Calculations on an isolated sheet of NaTaBr₆ in C2/m, No. 12 (2 layers) with rVV10 yield a VBM depth below vacuum of 6.99 eV.
Calculations on the (110) face of Fr₂TeS₂ in Cmc2₁, No. 36 (12.8 Å film) with TASK yield a VBM depth below vacuum of 3.41 eV.